silyl-transfer reaction GaF3 + SiH4 → Ga(SiH3)F2 + HF in the gas phase
functional: ωB97X-D3(BJ)
reacting Ga-F bond length in reactant 1: 1.73 Å
Mayer bond order of the first reactant's reacting gallium–fluorine bond: 1.06
Hirshfeld charge of Ga in the first reactant: 0.83 e
internuclear distance of the reacting H–Si bond in the second reactant: 1.48 Å
Mayer bond order of the reacting H-Si bond in the second reactant: 0.96

gaseous GaF2⁻, singlet, anion of: gallium difluoride
functional: ωB97X-D3(BJ)
Ga(center)–F(ligand) distance: 1.875 Å
∠F–Ga–F: 97 degrees

gaseous GaFBr⁺, singlet, cation of: bromofluorogallium
functional: ωB97X-D3(BJ)
R_Ga–F: 1.675 Å
R_Ga–Br: 2.146 Å
Br–Ga–F angle: 180 degrees

gaseous GaF(OH)⁻, singlet, anion of: fluoro(hydroxo)gallium
functional: ωB97X-D3(BJ)
R_Ga–F: 1.903 Å
R_Ga–O: 1.898 Å
F–Ga–O angle: 94 degrees

gaseous GaF3(OMe2), name: (dimethyl ether)trifluorogallium
functional: ωB97X-D3(BJ)
Ga(center)–F(ligand) distance: 1.762 Å
R_Ga–O: 1.997 Å
minimum F-Ga-F angle: 116 degrees
largest ∠F–Ga–F: 120 degrees
narrowest F–Ga–O angle: 98 degrees
maximum F-Ga-O angle: 100 degrees

gaseous GaFI2⁺, doublet, cation of: fluorodiiodogallium
functional: ωB97X-D3(BJ)
R_Ga–F: 1.701 Å
Ga(center)–I(ligand) distance: 2.460 Å
F–Ga–I angle: 138 degrees
∠I–Ga–I: 85 degrees